compound	symmetry	system	functional	remark	result
MgLaPt2Al2	#164	-	r2SCAN	-	volume 19.8 Å³ per atom
elpasolite-type Cs2NaAlF6	-	-1% biaxial strain parallel to (001)	HSE06	-	theoretical band gap 9.04 eV
Cd2Zn	#12	-	WC	-	theoretical band gap 0.00 eV
WVPd4	P4/mmm	-	PET-OMAD-S (machine-learned potential)	without LO-TO splitting	top optical phonon 277 cm⁻¹
Cu3Au-type HfIr3	-	-	PBEsol	-	energy of formation -0.77 eV per atom
Hg2SbPO4I2	#6	-	vdW-DF2	-	hole mass (harmonic mean over directions) 6.254 m_e; highest zone-centre vibration of the computed cell 746.2 cm⁻¹
Y2AuCu	#123	-	HSE06	-	energy of formation -0.59 eV per atom
CoAgCu3	#160	-	PBEsol	-	volume 12.4 Å³ per atom
TaNiP	#194	-	HSE06	-	energy of formation -0.77 eV per atom
L12 NbRu3	#221	-	PBEsol	-	density of states within about 0.2 eV of the Fermi level 1.067 states/eV per atom; mean Fermi velocity 4.977 10⁵ m/s
WTaNbMo3	#35	-	rev-vdW-DF2	-	volume 16.3 Å³ per atom
CdAlBiSe	#160	-	r2SCAN+D3(BJ)	-	volume 29.8 Å³ per atom